Relaxed structures from a DFT study of these cases:
- P on Si's site with added H near the interface of HfO2/SiO2 on Si0.75Ge0.25(001) strained to Si
- P on Si's site near the interface of HfO2/SiO2 on Si0.75Ge0.25(001) strained to Si

They can include metastable forms and reference structures, such as a clean host or a free molecule. Learned potentials proposed many of the starting structures, and made any amorphous part.

A periodic cell (Ge22H4Hf33O130PSi99, charge +1), relaxed in r2SCAN:
289
Lattice="10.8885 0 0 0 10.8885 0 1.0626 -0.3853 38.1647" pbc="T T T"
O 2.858 2.76 0.102
Si 4.061 3.861 0.205
O 8.332 8.129 0.151
Si 9.492 9.269 0.183
Si 1.605 1.746 0.314
Si 2.016 7.052 0.269
Si 4.095 9.385 0.264
Si 7.223 6.973 0.388
Si 7.517 1.797 0.465
Si 9.165 3.567 0.468
Ge 2.847 0.05 1.538
Si 0.268 8.139 1.489
Si 8.531 0.05 1.629
Si 5.698 2.774 1.6
Si 3.082 5.503 1.632
Ge 5.609 8.177 1.632
Ge 8.326 5.379 1.731
Ge 0.08 2.752 1.769
Si 4.317 1.371 2.92
Si 9.836 6.784 2.938
Ge 1.578 4.206 2.984
Si 1.539 9.517 2.961
Ge 7.041 9.608 2.958
Si 6.934 4.086 3.126
Si 4.349 6.8 3.098
Si 9.78 1.288 3.17
Ge 8.43 8.15 4.348
Si 5.635 0.037 4.377
Ge 2.957 2.729 4.362
Si 8.363 2.711 4.431
Si 0.218 5.5 4.437
Si 2.932 8.196 4.369
Si 5.666 5.466 4.509
Si 0.279 10.839 4.467
Si 1.591 6.843 5.747
Si 1.608 1.361 5.797
Si 6.997 1.36 5.751
Si 4.286 4.094 5.783
Si 9.755 4.089 5.776
Si 7.062 6.819 5.808
Si 4.308 9.541 5.762
Si 9.764 9.512 5.766
Si 2.992 0.039 7.169
Ge 8.379 -0.005 7.152
Si 0.233 2.727 7.165
Ge 5.634 2.701 7.171
Ge 2.931 5.47 7.173
Si 8.419 5.458 7.173
Ge 0.203 8.14 7.179
Si 5.693 8.191 7.165
Si 9.76 1.367 8.529
Si 4.371 6.799 8.529
Ge 1.596 9.565 8.532
Si 4.312 1.351 8.605
Si 1.57 4.088 8.552
Ge 7.034 4.094 8.554
Si 9.726 6.794 8.585
Si 7.024 9.539 8.57
Si 11.065 0 9.932
Si 2.983 2.793 9.931
Si 11.094 5.43 9.934
Ge 3.012 8.171 9.935
Si 5.722 0.027 9.983
Ge 8.367 2.649 10.008
Si 5.658 5.435 9.975
Si 8.383 8.188 9.954
Si 1.591 1.383 11.149
Si 1.591 6.795 11.243
Si 9.712 4.102 11.29
Si 7.019 6.819 11.277
Si 4.404 9.527 11.304
Si 4.387 4.044 11.403
Si 9.713 9.551 11.366
Si 6.975 1.352 11.493
Ge 3.033 0.129 12.559
Ge 11.065 2.631 12.59
Si 2.97 5.511 12.625
Si 11.21 8.212 12.623
Ge 8.419 5.529 12.719
Ge 5.685 8.107 12.79
Si 8.328 -0.078 12.866
Si 5.849 2.889 12.949
Ge 1.63 4.042 13.856
Si 1.691 9.607 13.867
Si 9.949 6.861 14.005
Si 4.415 1.349 14.075
Si 9.704 1.363 14.101
Si 4.203 6.8 14.175
Ge 7.053 9.35 14.397
Si 7.185 4.79 14.653
Si 0.532 0.186 15.292
Si 2.708 2.476 15.257
P 4.995 4.972 15.323
Si 11.05 5.198 15.27
Si 8.713 3.1 15.402
Si 3.256 8.717 15.378
Si 5.089 10.363 15.413
Si 8.37 7.57 15.597
O 1.599 1.353 15.686
O 7.625 6.125 15.665
O 9.991 4.069 15.849
H 0.938 5.828 16.358
O 3.01 3.246 16.642
O 8.192 2.239 16.693
O 11.181 10.248 16.687
H 5.333 -0.122 16.828
O 2.441 8.627 16.825
O 5.066 5.558 16.878
O 8.841 7.968 17.115
Si 1.246 9.36 17.682
O 6.443 3.625 17.974
Si 7.812 2.766 18.182
Si 2.574 3.357 18.192
O 10.07 5.891 18.155
O 1.049 3.937 18.29
Si 5.28 4.716 18.262
Si 9.76 7.463 18.371
O 11.165 8.265 18.366
O 9.184 3.491 18.7
O 2.7 1.892 18.829
O 3.81 4.24 18.796
Si 10.489 4.479 18.848
O 1.943 10.262 18.826
O 7.346 1.57 19.14
O 5.92 5.618 19.44
Si 2.043 0.729 19.721
O 8.966 7.706 19.787
O 11.427 1.253 20.057
O 6.613 10.1 20.129
Si 7.474 0.578 20.405
O 10.709 4.755 20.41
O 9.075 0.291 20.546
Si 6.354 5.211 20.956
O 2.886 0.511 21.071
Si 10.337 1.032 21.206
O 7.797 4.55 21.218
Si 9.166 7.988 21.38
Hf 5.965 8.82 21.465
O 5.254 4.169 21.573
O 6.349 6.677 21.668
O 10.347 8.948 21.704
O 7.043 1.219 21.814
O 3.217 5.753 21.815
O 9.989 2.42 22.046
Hf 9.673 4.462 22
O 4.12 8.23 22.045
O 9.289 6.587 22.247
O 7.827 8.586 22.198
O 2.836 3.126 22.317
Si 3.861 4.361 22.341
O 1.519 7.694 22.3
O 10.958 0.268 22.496
Si 2.982 7.18 22.523
O 5.351 10.285 22.736
Hf 3.126 1.022 22.969
O 11.258 4.809 23.302
Hf 0.654 9.226 23.271
Hf 7.546 6.642 23.492
O 2.539 9.944 23.463
Hf 6.549 0.847 23.702
O 4.881 1.964 23.753
O 1.549 1.805 23.873
O 3.809 4.597 23.999
O 6.439 5.008 23.969
Hf 10.396 1.532 24.114
O 8.826 4.861 24.104
O 8.374 1.984 24.162
O 3.313 7.199 24.2
O 5.847 7.613 24.203
Hf 1.814 3.821 24.321
Hf 4.405 9.183 24.28
O 11.428 7.822 24.808
Hf 10.399 6.027 24.886
O 8.699 7.45 24.944
O 10.604 10.596 24.892
O 6.188 10.14 25.049
Hf 5.007 5.916 25.136
O 3.685 0.336 25.205
Hf 7.47 3.605 25.167
O 10.971 3.067 25.411
O 1.35 5.473 25.618
O 6.555 1.663 25.712
Hf 4.516 2.195 25.885
O 2.686 3.001 26.045
O 5.557 4.007 26.082
Hf 2.123 7.31 26.156
O 3.685 8.764 26.182
O 6.673 6.258 26.476
O 3.728 6.016 26.661
O 8.573 9.76 26.68
O 9.759 5.984 26.762
Hf 6.787 -0.259 26.914
Hf 8.267 7.577 26.937
Hf 10.491 10.41 26.94
O 1.427 0.767 27.004
O 1.249 9.109 27.019
O 7.967 3.745 27.061
Hf 2.99 10.464 27.053
O 9.897 1.444 27.184
Hf 0.909 2.706 27.302
O 4.663 0.872 27.507
O 6.469 8.796 27.71
Hf 6.481 4.904 28.044
O 1.908 6.888 28.221
O 9.944 7.932 28.175
O 7.241 1.116 28.349
O 10.363 3.901 28.356
Hf 8.848 2.483 28.526
O 2.216 3.776 28.469
O 4.878 3.644 28.6
Hf 3.345 5.463 28.638
O 7.995 6.157 28.705
Hf 9.927 5.843 28.898
O 5.193 6.37 29.001
O 2.743 9.702 29.012
O 10.593 10.322 29.028
Hf 11.694 8.5 29.124
Hf 5.573 1.863 29.353
O 0.901 1.854 29.506
Hf 5.745 8.308 29.539
O 7.271 3.455 29.558
O 5.38 10.458 29.808
O 3.707 1.486 30.055
Hf 2.338 2.953 30.346
O 11.039 6.927 30.27
O 9.25 1.865 30.427
O 2.881 5.099 30.531
O 7.362 8.189 30.522
Hf 10.876 0.477 30.733
Hf 3.576 10.339 30.664
O 9.514 4.646 30.894
O 4.378 8.446 31.041
O 0.906 9.347 31.036
O 5.834 2.48 31.392
Hf 7.907 3.224 31.539
O 1.927 0.84 31.76
O 1.038 3.672 31.805
Si 10.557 4.486 32.105
Si 7.689 8.394 32.089
O 3.486 3.367 32.222
O 7.057 4.911 32.228
Hf 11.142 7.851 32.277
O 9.862 0.076 32.43
O 2.371 7.196 32.414
O 9.15 7.837 32.367
O 7.436 9.942 32.462
Hf 2.491 5.168 32.598
Si 4.813 2.584 32.661
O 7.791 1.697 32.797
O 11.212 5.797 32.775
O 6.48 7.578 32.908
O 3.199 9.822 32.855
Si 8.389 0.232 33.068
Si 2.733 0.459 33.141
O 4.242 1.108 33.057
O 4.706 5.926 33.094
Hf 4.037 7.935 33.099
O 9.746 3.566 33.213
Si 6.355 5.924 33.234
O 5.427 3.305 33.996
O 11.194 8.698 34.082
O 1.914 0.763 34.467
O 2.415 5.167 34.571
O 8.25 0.042 34.697
O 7.171 5.825 34.653
Si 9.967 3.416 34.864
O 3.402 7.588 34.971
O 11.493 2.87 35.22
O 8.783 2.487 35.428
O 9.626 4.893 35.42
O 9.251 7.453 35.405
O 3.477 2.53 35.497
Si 5.104 2.782 35.514
Si 10.754 8.115 35.505
Si 1.944 1.95 35.574
Si 8.479 6.042 35.596
Si 2.426 6.423 35.579
Si 7.795 1.22 35.697
O 6.183 1.552 35.671
O 11.813 6.957 35.899
O 5.442 3.779 36.773
O 10.81 9.198 36.76
O 1.853 1.263 37.048
O 2.848 5.846 37.055
O 7.871 5.968 37.111
O 8.116 0.747 37.208
H 5.813 9.575 37.227
H 10.745 3.64 37.332
O 4.049 7.895 37.969

A periodic cell (Ge22H4Hf33O130PSi99, charge +1), relaxed in r2SCAN:
289
Lattice="10.8885 0 0 0 10.8885 0 1.0626 -0.3853 38.1647" pbc="T T T"
O 2.851 2.761 0.098
O 8.32 8.13 0.148
Si 4.058 3.858 0.223
Si 9.486 9.265 0.203
Si 1.601 1.744 0.327
Si 2.011 7.052 0.292
Si 4.084 9.384 0.279
Si 7.213 6.973 0.404
Si 7.512 1.795 0.485
Si 9.153 3.564 0.483
Ge 2.837 0.05 1.538
Si 0.258 8.132 1.497
Si 8.526 0.047 1.638
Si 5.689 2.77 1.609
Si 3.084 5.502 1.641
Ge 5.598 8.174 1.633
Ge 8.314 5.38 1.731
Ge 0.075 2.747 1.766
Si 4.306 1.367 2.932
Ge 1.568 4.204 2.992
Si 9.824 6.778 2.952
Si 1.533 9.515 2.967
Ge 7.03 9.607 2.969
Si 6.929 4.086 3.135
Si 4.348 6.8 3.114
Si 9.777 1.288 3.177
Ge 2.943 2.727 4.349
Ge 8.418 8.147 4.334
Si 5.622 0.036 4.371
Si 8.358 2.708 4.428
Si 0.214 5.499 4.43
Si 2.923 8.194 4.369
Si 5.668 5.468 4.517
Si 0.272 10.835 4.467
Si 1.604 1.358 5.8
Si 6.985 1.361 5.75
Si 4.27 4.094 5.774
Si 9.75 4.088 5.779
Si 1.578 6.844 5.75
Si 7.068 6.825 5.824
Si 4.297 9.543 5.768
Si 9.751 9.506 5.76
Ge 8.365 -0.013 7.12
Ge 5.619 2.71 7.142
Ge 2.921 5.47 7.15
Si 2.978 0.036 7.17
Si 0.224 2.721 7.155
Si 8.431 5.461 7.178
Ge 11.077 8.138 7.159
Si 5.683 8.195 7.157
Si 9.748 1.344 8.506
Si 1.564 4.091 8.541
Ge 7.01 4.105 8.54
Si 4.35 6.804 8.515
Ge 1.571 9.553 8.535
Si 4.306 1.366 8.593
Si 9.745 6.796 8.603
Si 7.02 9.544 8.568
Si 11.036 -0.013 9.909
Ge 8.358 2.651 9.93
Si 2.962 2.784 9.91
Si 11.131 5.441 9.942
Si 5.648 5.463 9.943
Ge 3.002 8.162 9.908
Si 8.369 8.183 9.938
Si 5.705 0.039 9.958
Si 1.56 1.375 11.124
Si 9.712 4.074 11.219
Si 1.652 6.786 11.296
Si 6.989 6.837 11.286
Si 4.362 9.558 11.273
Si 4.339 4.106 11.366
Si 9.692 9.528 11.361
Si 7.013 1.342 11.455
Ge 2.959 0.093 12.513
Ge 11.051 2.648 12.506
Ge 8.37 5.452 12.619
Si 11.177 8.164 12.59
Si 3.028 5.508 12.741
Ge 5.658 8.194 12.749
Si 5.672 2.769 12.83
Si 8.322 -0.066 12.86
Ge 1.597 4.013 13.85
Si 9.939 6.687 13.888
Si 1.633 9.581 13.873
Si 9.746 1.352 14.036
Si 4.268 1.337 14.084
Si 7.038 4.201 14.209
Si 4.269 6.934 14.25
Ge 6.85 9.558 14.418
O 9.087 7.558 14.994
Si 2.627 2.474 15.228
Si 11.008 5.146 15.222
Si 0.499 0.201 15.262
Si 8.739 2.987 15.364
Si 3.161 8.768 15.45
P 6.045 6.004 15.482
Si 4.923 10.464 15.483
O 1.554 1.355 15.749
O 9.862 4.1 15.828
Si 7.768 7.825 15.859
H 0.825 5.842 16.318
O 3.053 3.319 16.544
O 11.029 10.294 16.644
O 8.219 2.167 16.674
H 5.231 0.012 16.873
O 5.335 5.641 16.882
O 2.268 8.641 16.853
O 8.285 7.806 17.404
Si 1.048 9.401 17.668
O 6.537 3.614 17.928
Si 2.611 3.413 18.101
Si 7.88 2.717 18.168
O 1.095 4.035 18.24
Si 5.406 4.714 18.249
O 9.973 5.898 18.175
O 10.864 8.342 18.266
Si 9.531 7.435 18.436
O 2.68 1.938 18.74
O 9.256 3.442 18.661
O 3.891 4.285 18.66
Si 10.508 4.497 18.835
O 1.755 10.315 18.804
O 7.378 1.55 19.138
O 6.01 5.583 19.458
Si 2.003 0.795 19.668
O 8.887 7.654 19.913
O 11.429 1.389 20.065
O 6.671 10.076 20.153
Si 7.511 0.568 20.42
O 10.721 4.752 20.399
O 9.118 0.313 20.556
O 2.883 0.55 20.993
Si 6.401 5.198 20.995
Si 10.366 1.076 21.222
O 7.839 4.53 21.244
Si 9.161 7.989 21.477
Hf 5.994 8.808 21.5
O 5.272 4.171 21.577
O 6.397 6.668 21.692
O 10.344 8.962 21.735
O 7.064 1.216 21.818
O 3.23 5.753 21.815
Hf 9.714 4.478 22.024
O 4.143 8.215 22.013
O 10.002 2.439 22.088
O 2.856 3.126 22.29
Si 3.874 4.363 22.342
O 9.319 6.59 22.333
O 1.539 7.708 22.288
O 7.835 8.59 22.3
O 11.015 0.289 22.482
Si 3 7.185 22.52
O 5.359 10.283 22.741
Hf 3.137 1.028 22.915
O 11.289 4.817 23.316
Hf 0.682 9.236 23.279
O 2.572 9.956 23.431
Hf 7.554 6.64 23.555
Hf 6.564 0.839 23.711
O 4.881 1.942 23.744
O 1.587 1.807 23.875
O 3.82 4.591 23.998
O 6.45 4.995 23.979
Hf 10.423 1.531 24.133
O 8.846 4.848 24.138
O 8.395 1.96 24.182
O 3.326 7.207 24.195
O 5.849 7.61 24.222
Hf 1.834 3.818 24.343
Hf 4.411 9.198 24.307
O 11.454 7.823 24.808
Hf 10.413 6.032 24.906
O 10.634 10.589 24.891
O 8.721 7.454 24.983
O 6.208 10.134 25.054
O 3.702 0.31 25.224
Hf 7.481 3.591 25.183
Hf 5.013 5.904 25.151
O 10.995 3.057 25.419
O 1.364 5.47 25.633
O 6.559 1.657 25.71
Hf 4.52 2.176 25.884
O 2.702 3.001 26.061
O 5.562 3.993 26.088
Hf 2.136 7.306 26.176
O 3.696 8.756 26.2
O 6.69 6.247 26.477
O 3.738 6.011 26.669
O 8.589 9.761 26.693
O 9.787 5.986 26.784
Hf 6.802 -0.264 26.927
O 1.444 0.763 27.012
Hf 8.282 7.575 26.972
O 1.26 9.103 27.033
Hf 10.507 10.41 26.954
O 7.978 3.739 27.07
Hf 3.002 10.457 27.08
O 9.911 1.442 27.189
Hf 0.925 2.701 27.328
O 4.674 0.873 27.517
O 6.484 8.793 27.72
Hf 6.495 4.899 28.058
O 1.928 6.89 28.235
O 9.95 7.931 28.203
O 7.252 1.116 28.352
O 10.374 3.895 28.366
Hf 8.862 2.476 28.542
O 2.23 3.775 28.483
O 4.892 3.651 28.618
Hf 3.362 5.459 28.66
O 8.006 6.154 28.714
Hf 9.941 5.835 28.924
O 5.209 6.372 29.005
O 2.752 9.703 29.034
O 10.608 10.322 29.034
Hf 0.816 8.495 29.145
Hf 5.585 1.866 29.366
O 0.912 1.851 29.509
O 7.287 3.452 29.566
Hf 5.753 8.309 29.556
O 5.396 10.46 29.815
O 3.718 1.488 30.06
O 11.059 6.916 30.282
O 9.263 1.862 30.436
Hf 2.346 2.951 30.364
O 2.892 5.095 30.544
O 7.371 8.183 30.532
Hf 10.887 0.473 30.749
Hf 3.596 10.343 30.684
O 9.525 4.648 30.9
O 4.389 8.449 31.052
O 0.899 9.344 31.051
O 5.841 2.484 31.399
Hf 7.916 3.224 31.558
O 1.935 0.838 31.763
O 1.043 3.669 31.815
Si 10.564 4.484 32.118
Si 7.697 8.386 32.101
O 3.491 3.362 32.233
O 7.061 4.91 32.233
Hf 11.15 7.848 32.304
O 9.869 0.077 32.44
O 2.379 7.193 32.424
O 9.158 7.825 32.372
O 7.448 9.935 32.47
Hf 2.501 5.165 32.621
Si 4.821 2.581 32.673
O 7.793 1.689 32.796
O 11.22 5.793 32.788
O 6.485 7.573 32.917
O 3.199 9.818 32.861
O 4.25 1.098 33.047
Si 8.395 0.227 33.081
O 4.71 5.923 33.102
Hf 4.041 7.931 33.122
Si 2.737 0.456 33.151
O 9.742 3.565 33.216
Si 6.36 5.919 33.247
O 5.432 3.3 34.006
O 11.193 8.7 34.097
O 1.915 0.763 34.47
O 2.423 5.167 34.585
O 8.251 0.04 34.706
O 7.174 5.82 34.661
Si 9.966 3.413 34.875
O 3.404 7.583 34.982
O 11.495 2.868 35.217
O 8.779 2.484 35.425
O 9.627 4.892 35.422
O 9.251 7.45 35.407
O 3.478 2.527 35.492
Si 5.106 2.779 35.531
Si 10.751 8.116 35.525
Si 1.945 1.948 35.585
Si 8.479 6.04 35.613
Si 2.428 6.42 35.602
Si 7.795 1.216 35.712
O 6.182 1.545 35.674
O 11.812 6.953 35.899
O 5.443 3.774 36.785
O 10.811 9.195 36.775
O 1.853 1.259 37.053
O 2.845 5.844 37.073
O 7.868 5.965 37.12
O 8.117 0.748 37.22
H 5.807 9.574 37.245
H 10.724 3.622 37.337
O 4.033 7.9 37.972

A periodic cell (Ge22H4Hf33O130PSi99, charge -1), relaxed in r2SCAN:
289
Lattice="10.8885 0 0 0 10.8885 0 1.0626 -0.3853 38.1647" pbc="T T T"
O 2.835 2.773 0.055
O 8.304 8.143 0.103
Si 4.041 3.869 0.222
Si 9.47 9.278 0.2
Si 1.59 1.755 0.328
Si 1.993 7.066 0.297
Si 4.062 9.394 0.275
Si 7.2 6.99 0.401
Si 7.496 1.808 0.49
Si 9.136 3.578 0.484
Ge 2.823 0.063 1.537
Si 0.237 8.146 1.496
Si 8.509 0.057 1.634
Si 5.668 2.78 1.601
Si 3.064 5.513 1.635
Ge 5.582 8.19 1.626
Ge 8.298 5.4 1.729
Ge 0.064 2.764 1.761
Si 4.289 1.383 2.937
Ge 1.555 4.219 2.997
Si 9.805 6.798 2.96
Si 1.513 9.531 2.965
Ge 7.015 9.62 2.969
Si 6.903 4.102 3.124
Si 4.328 6.814 3.105
Si 9.76 1.303 3.171
Ge 8.399 8.166 4.346
Si 5.61 0.051 4.371
Ge 2.928 2.744 4.358
Si 8.335 2.728 4.415
Si 0.199 5.517 4.432
Si 2.905 8.21 4.363
Si 0.252 -0.036 4.464
Si 5.637 5.477 4.508
Si 6.969 1.387 5.747
Si 1.581 1.376 5.799
Si 4.248 4.114 5.792
Si 9.725 4.105 5.769
Si 7.033 6.831 5.81
Si 1.562 6.867 5.753
Si 9.733 9.533 5.771
Si 4.28 9.556 5.762
Ge 8.356 0.03 7.128
Si 11.084 2.74 7.15
Si 5.66 8.201 7.149
Si 2.963 0.055 7.159
Ge 5.604 2.724 7.151
Ge 2.892 5.494 7.167
Si 8.397 5.475 7.16
Ge 11.06 8.16 7.166
Si 9.739 1.382 8.539
Si 1.512 4.113 8.543
Ge 7.014 4.108 8.545
Si 4.337 6.819 8.535
Ge 1.564 9.582 8.533
Si 6.997 9.567 8.535
Si 4.28 1.377 8.593
Si 9.697 6.817 8.586
Si 5.696 0.039 9.936
Si 11.046 0.015 9.926
Si 2.939 2.826 9.888
Si 11.035 5.445 9.94
Si 5.644 5.455 9.937
Ge 2.969 8.183 9.919
Si 8.358 8.243 9.914
Ge 8.331 2.661 9.983
Si 1.556 1.427 11.14
Si 1.55 6.808 11.249
Si 6.985 6.886 11.231
Si 4.362 4.061 11.348
Si 9.645 4.111 11.315
Si 4.348 9.579 11.273
Si 9.695 9.566 11.378
Si 6.927 1.364 11.46
Ge 3.01 0.176 12.52
Ge 11.048 2.688 12.56
Si 2.975 5.527 12.577
Si 11.168 8.198 12.646
Ge 8.383 5.639 12.665
Ge 5.628 8.155 12.72
Si 8.296 -0.039 12.851
Si 5.817 2.912 12.857
Ge 1.69 4.03 13.828
Si 1.68 9.626 13.823
Si 4.438 1.355 14.035
Si 9.749 1.361 14.078
Si 9.953 6.831 14.08
Si 4.149 6.873 14.14
Ge 7.043 9.329 14.35
Si 7.216 5.372 14.72
Si 0.564 0.199 15.243
Si 2.752 2.456 15.201
P 5.066 5.146 15.318
Si 11.18 5.178 15.276
Si 3.235 8.767 15.34
O 7.855 4.021 15.378
Si 5.098 10.362 15.364
Si 8.239 7.481 15.53
Si 9.055 2.973 15.62
O 1.636 1.351 15.685
O 10.318 3.952 16.025
H 1.08 5.886 16.316
O 3.048 3.254 16.595
O 11.162 10.3 16.666
H 5.329 -0.111 16.781
O 2.418 8.661 16.806
O 8.517 2.094 16.894
O 5.218 5.66 16.932
O 8.69 7.767 17.129
Si 1.205 9.38 17.633
O 6.615 3.636 17.958
Si 2.681 3.328 18.15
Si 5.416 4.7 18.228
O 10.154 5.863 18.184
Si 7.951 2.754 18.256
Si 9.726 7.417 18.328
O 11.083 8.296 18.29
O 1.182 3.943 18.384
O 3.962 4.159 18.749
O 2.772 1.85 18.788
O 1.886 10.24 18.841
O 9.287 3.496 18.862
Si 10.611 4.48 18.891
O 7.373 1.625 19.247
O 6.006 5.576 19.463
Si 2.074 0.721 19.686
O 8.986 7.658 19.795
O 0.6 1.309 20.072
O 6.671 10.096 20.156
Si 7.537 0.569 20.438
O 9.142 0.284 20.547
O 10.816 4.804 20.461
Si 6.388 5.186 20.98
O 2.917 0.504 21.053
Si 10.397 1.041 21.202
O 7.831 4.548 21.298
Si 9.199 7.961 21.374
Hf 6.002 8.803 21.464
O 5.284 4.147 21.6
O 6.359 6.657 21.691
O 10.363 8.939 21.718
O 3.25 5.742 21.828
O 7.129 1.171 21.872
Hf 9.731 4.462 21.992
O 10.03 2.412 22.068
O 4.151 8.222 22.065
O 7.855 8.553 22.202
O 2.858 3.117 22.326
O 9.337 6.578 22.276
O 1.55 7.685 22.305
Si 3.887 4.347 22.352
O 11.019 0.264 22.49
Si 3.012 7.17 22.531
O 5.389 10.264 22.748
Hf 3.148 1.009 22.946
O 11.29 4.8 23.33
Hf 0.68 9.218 23.268
Hf 7.576 6.616 23.49
O 2.57 9.936 23.465
Hf 6.578 0.822 23.731
O 4.906 1.939 23.755
O 1.586 1.793 23.888
O 3.834 4.58 24.012
O 6.464 4.99 23.988
Hf 10.428 1.523 24.11
O 8.856 4.851 24.13
O 8.408 1.97 24.197
O 3.336 7.185 24.21
O 5.874 7.594 24.219
Hf 1.842 3.806 24.339
Hf 4.433 9.167 24.284
O 11.455 7.815 24.813
Hf 10.421 6.024 24.895
O 10.621 10.585 24.891
O 8.713 7.44 24.955
Hf 5.033 5.903 25.148
O 6.211 10.118 25.071
O 3.712 0.319 25.221
Hf 7.502 3.594 25.178
O 10.999 3.046 25.422
O 1.369 5.463 25.638
O 6.576 1.648 25.73
Hf 4.537 2.18 25.884
O 2.712 2.991 26.065
O 5.581 3.991 26.097
Hf 2.146 7.3 26.167
O 3.706 8.752 26.191
O 6.689 6.251 26.493
O 3.75 6.005 26.67
O 8.59 9.755 26.693
O 9.78 5.982 26.772
Hf 6.804 -0.264 26.934
Hf 8.285 7.569 26.946
Hf 10.511 10.403 26.944
O 1.446 0.755 27.006
O 1.268 9.1 27.026
O 7.989 3.741 27.074
Hf 3.01 10.454 27.059
O 9.916 1.434 27.201
Hf 0.93 2.695 27.318
O 4.682 0.867 27.517
O 6.482 8.791 27.723
Hf 6.5 4.895 28.056
O 1.936 6.889 28.231
O 9.96 7.929 28.184
O 7.259 1.112 28.366
O 10.383 3.896 28.362
Hf 8.869 2.479 28.541
O 2.231 3.773 28.479
O 4.894 3.648 28.617
Hf 3.366 5.455 28.652
O 8.012 6.153 28.713
Hf 9.945 5.837 28.911
O 5.212 6.367 29.012
O 2.759 9.704 29.024
O 10.61 10.317 29.032
Hf 0.822 8.494 29.135
Hf 5.588 1.863 29.368
O 0.916 1.848 29.504
O 7.289 3.451 29.566
Hf 5.751 8.305 29.552
O 5.399 10.463 29.821
O 3.718 1.488 30.055
O 11.06 6.918 30.271
O 9.273 1.867 30.435
Hf 2.347 2.952 30.359
O 2.892 5.094 30.539
O 7.37 8.185 30.525
Hf 10.89 0.472 30.742
Hf 3.593 10.343 30.678
O 9.526 4.652 30.889
O 4.385 8.449 31.045
O 0.909 9.343 31.044
O 5.837 2.489 31.396
Hf 7.918 3.228 31.555
O 1.935 0.838 31.756
O 1.04 3.668 31.807
Si 10.562 4.486 32.109
Si 7.698 8.384 32.094
O 3.487 3.361 32.228
O 7.058 4.915 32.22
Hf 11.152 7.851 32.301
O 9.867 0.074 32.431
O 2.378 7.194 32.416
O 9.159 7.822 32.356
O 7.45 9.932 32.465
Hf 2.498 5.165 32.618
Si 4.819 2.584 32.672
O 7.79 1.684 32.777
O 11.22 5.794 32.777
O 6.484 7.574 32.907
O 3.198 9.819 32.855
O 4.25 1.097 33.035
Si 8.394 0.227 33.077
Si 2.736 0.458 33.146
O 4.708 5.925 33.091
Hf 4.038 7.933 33.12
O 9.733 3.57 33.203
Si 6.358 5.919 33.241
O 5.43 3.306 33.998
O 11.181 8.712 34.083
O 1.908 0.765 34.459
O 2.425 5.175 34.576
O 7.17 5.821 34.65
O 8.245 0.047 34.698
Si 9.959 3.419 34.87
O 3.398 7.587 34.969
O 11.489 2.871 35.192
O 8.764 2.491 35.397
O 9.621 4.901 35.401
O 9.242 7.457 35.378
O 3.47 2.531 35.461
Si 5.098 2.785 35.53
Si 10.739 8.127 35.517
Si 1.939 1.95 35.581
Si 8.473 6.048 35.611
Si 2.42 6.426 35.601
Si 7.786 1.222 35.711
O 6.173 1.548 35.654
O 11.799 6.955 35.862
O 5.435 3.785 36.771
O 10.806 9.202 36.759
O 1.843 1.264 37.04
O 2.827 5.856 37.067
O 7.86 5.975 37.107
O 8.114 0.761 37.209
H 5.774 9.579 37.227
H 10.688 3.618 37.322
O 4.012 7.909 37.955
